HISS run on hexagonal La2O3 in P-3m1, trigonal, C_La center, net spin moment: 1 μB for charge -2, 2 μB for charge -3, metastable defect configuration for charge -2 (remark: one charge is never the lowest (negative U); the same atoms are lower as another defect; the carrier changes its orbital on the way; one vibration describes it poorly; the host also self-traps holes; from an extrapolated curve; such barriers missed their lab check, and real ones can be far lower) finished: classical capture barrier from the configuration-coordinate curves (hole capture at charge -3) = 2.19 eV
r²SCAN run on wurtzite AlN, Os_Al center, total magnetic moment 3 μB for q = -2 and 2 μB for q = -3 (remark: such barriers missed their lab check, and real ones can be far lower) finished: classical capture barrier from the configuration-coordinate curves (electron capture at charge -2) = 0.10 eV, Marcus capture barrier (electron capture at charge -2) = 0.10 eV
HISS run on ZB GaAs, V_As–C_As center, net spin moment: 0 μB for charge 0, 1 μB for charge -1, metastable defect configuration for charge 0 (remark: one charge is never the lowest (negative U); such barriers missed their lab check, and real ones can be far lower) finished: classical capture barrier from the configuration-coordinate curves (electron capture at charge 0) = 0.01 eV, Marcus capture barrier (electron capture at charge 0) = 0.00 eV, Marcus capture barrier (hole capture at charge -1) = 0.47 eV
HISS run on β-Ga2O3 in C2/m, monoclinic, V_O–N_O center, O sites with 4 Ga ligands, mean bond length 2.01 Å, and 3 Ga ligands, mean bond length 1.87 Å, net spin moment 1 μB when the charge is 0 and 0 μB when it is -1, metastable geometry at charge 0 (remark: one charge is never the lowest (negative U); the host also self-traps holes; from an extrapolated curve; such barriers missed their lab check, and real ones can be far lower) finished: classical capture barrier from the configuration-coordinate curves (hole capture at charge -1) = 0.69 eV
r²SCAN run on ZrHfO4 in Pc, monoclinic, Ti_Hf center, total magnetic moment 1 μB for q = +1 and 0 μB for q = 0 (remark: the same atoms are lower as another defect; one charge would lose its carrier to a band; such barriers missed their lab check, and real ones can be far lower) finished: classical capture barrier from the configuration-coordinate curves (electron capture at charge +1) = 1.99 eV
HISS run on β-Si3N4 in P63/m, hexagonal, V_N–O_N center, N sites with 3 Si ligands, mean bond length 1.73 Å, and 3 Si ligands, mean bond length 1.74 Å, net spin moment 0 μB when the charge is 0 and 1 μB when it is -1, metastable geometry at charge -1 (remark: from an extrapolated curve; such barriers missed their lab check, and real ones can be far lower) finished: classical capture barrier from the configuration-coordinate curves (electron capture at charge 0) = 0.08 eV
DD-r2SCAN run on alpha-Al2O3, Mo_Al center, total magnetic moment 0 μB for q = +3 and 1 μB for q = +2 (remark: the carrier changes its orbital on the way; such barriers missed their lab check, and real ones can be far lower) finished: classical capture barrier from the configuration-coordinate curves (hole capture at charge +2) = 0.16 eV, Marcus capture barrier (hole capture at charge +2) = 0.13 eV
r²SCAN run on baddeleyite-type HfO2, V_O–Sc_Hf center, 3-fold Hf-coordinated O site, mean distance 2.08 Å, total magnetic moment 0 μB for q = +1 and 1 μB for q = 0, metastable configuration for q = 0 (remark: the host also self-traps holes; such barriers missed their lab check, and real ones can be far lower) finished: classical capture barrier from the configuration-coordinate curves (hole capture at charge 0) = 1.03 eV, Marcus capture barrier (hole capture at charge 0) = 0.92 eV
HISS run on diamond cubic Si in Fd-3m, B on Si's site next to interstitial C, net spin 0 μB at charge +1 and 1 μB at charge 0 (remark: one vibration describes it poorly; such barriers missed their lab check, and real ones can be far lower) finished: classical capture barrier from the configuration-coordinate curves (hole capture at charge 0) = 0.00 eV
HISS run on α-quartz SiO2 in P3221, trigonal, Zr_Si–Ga_Si center, net spin moment: 2 μB for charge +1, 1 μB for charge 0, metastable defect configuration for charge +1 (remark: the same atoms are lower as another defect; from an extrapolated curve; such barriers missed their lab check, and real ones can be far lower) finished: classical capture barrier from the configuration-coordinate curves (hole capture at charge 0) = 0.09 eV, Marcus capture barrier (hole capture at charge 0) = 0.10 eV
DD-r2SCAN run on zinc-blende GaP in F-43m, Re on Ga's site, net spin 1 μB at charge +1 and 0 μB at charge 0 (remark: from an extrapolated curve; such barriers missed their lab check, and real ones can be far lower) finished: classical capture barrier from the configuration-coordinate curves (hole capture at charge 0) = 0.33 eV
r²SCAN run on bixbyite In2O3 in Ia-3, cubic, As_O center, total magnetic moment 1 μB for q = +4 and 0 μB for q = +3 (remark: it has rearranged away from the named sites; one charge is never the lowest (negative U); from an extrapolated curve; such barriers missed their lab check, and real ones can be far lower) finished: classical capture barrier from the configuration-coordinate curves (electron capture at charge +4) = 0.01 eV
HISS run on rutile (TiO2), V_Ti center, net spin moment: 0 μB for charge -2, 1 μB for charge -3, metastable defect configuration for charge -3 (remark: one charge is never the lowest (negative U); depends on the cell's size; from an extrapolated curve; such barriers missed their lab check, and real ones can be far lower) finished: classical capture barrier from the configuration-coordinate curves (electron capture at charge -2) = 0.02 eV, Marcus capture barrier (electron capture at charge -2) = 0.02 eV
r²SCAN run on α-CaF2, O_F center, total magnetic moment 1 μB for q = 0 and 0 μB for q = -1 (remark: the carrier changes its orbital on the way; from an extrapolated curve; such barriers missed their lab check, and real ones can be far lower) finished: classical capture barrier from the configuration-coordinate curves (hole capture at charge -1) = 0.22 eV
HSE06 run on wurtzite GaN in P63mc, hexagonal, Li_Ga–Al_Ga center, total magnetic moment 1 μB for q = -1 and 0 μB for q = -2 (remark: the carrier changes its orbital on the way; such barriers missed their lab check, and real ones can be far lower) finished: classical capture barrier from the configuration-coordinate curves (electron capture at charge -1) = 0.47 eV, Marcus capture barrier (electron capture at charge -1) = 0.66 eV, Marcus capture barrier (hole capture at charge -2) = 0.08 eV
DD-r2SCAN run on beta-SiC, Au_Si center, total magnetic moment 2 μB for q = -1 and 1 μB for q = -2 (remark: the spin is unsure; such barriers missed their lab check, and real ones can be far lower) finished: classical capture barrier from the configuration-coordinate curves (electron capture at charge -1) = 0.00 eV, Marcus capture barrier (electron capture at charge -1) = 0.00 eV
HISS run on rutile SnO2, C_O center, total magnetization 0 μB (charge +4) and 1 μB (charge +3), defect in a metastable atomic configuration at charges +4 and +3 (remark: it has rearranged away from the named sites; one charge is never the lowest (negative U); the same atoms are lower as another defect; an unsure charge correction; such barriers missed their lab check, and real ones can be far lower) finished: classical capture barrier from the configuration-coordinate curves (hole capture at charge +3) = 0.19 eV
HISS run on monoclinic ZnGaInO4 in P2/m, monoclinic, V_In–Sn_Ga center, cation-ordered structure, In site coordinated by 6 O, average distance 2.19 Å, total magnetic moment 1 μB for q = -1 and 0 μB for q = -2 (remark: the same atoms are lower as another defect; from an extrapolated curve; such barriers missed their lab check, and real ones can be far lower) finished: classical capture barrier from the configuration-coordinate curves (hole capture at charge -2) = 0.07 eV
DD-r2SCAN run on monoclinic ZrO2 in P21/c, monoclinic, C_O center, O site surrounded by 4 Zr atoms averaging 2.21 Å away, m_tot(q = -1) = 1 μB, m_tot(q = -2) = 0 μB (remark: one charge is never the lowest (negative U); such barriers missed their lab check, and real ones can be far lower) finished: classical capture barrier from the configuration-coordinate curves (electron capture at charge -1) = 0.89 eV, Marcus capture barrier (electron capture at charge -1) = 0.85 eV
HSE06 run on zinc-blende ZnSe, V_Se center, total magnetic moment 0 μB for q = +2 and 1 μB for q = +1 (remark: one charge is never the lowest (negative U); one vibration describes it poorly; such barriers missed their lab check, and real ones can be far lower) finished: classical capture barrier from the configuration-coordinate curves (hole capture at charge +1) = 0.17 eV
HISS run on bixbyite Y2O3, Sc_Y center, Y site surrounded by 6 O atoms averaging 2.28 Å away, m_tot(q = +1) = 1 μB, m_tot(q = 0) = 0 μB (remark: the host also self-traps holes; from an extrapolated curve; such barriers missed their lab check, and real ones can be far lower) finished: classical capture barrier from the configuration-coordinate curves (hole capture at charge 0) = 0.07 eV, Marcus capture barrier (hole capture at charge 0) = 0.08 eV
DD-r2SCAN run on tetragonal TiSrO3, Rh_Ti center, total magnetic moment 1 μB for q = 0 and 0 μB for q = -1 (remark: depends on the cell's size; may include a distortion of the host itself; from an extrapolated curve; such barriers missed their lab check, and real ones can be far lower) finished: classical capture barrier from the configuration-coordinate curves (hole capture at charge -1) = 0.14 eV
r²SCAN run on diamond (C), H_i–B_C center, total magnetic moment 0 μB for q = 0 and 1 μB for q = -1 (remark: the pair isn't bound at some charges; one vibration describes it poorly; from an extrapolated curve; such barriers missed their lab check, and real ones can be far lower) finished: classical capture barrier from the configuration-coordinate curves (electron capture at charge 0) = 2.26 eV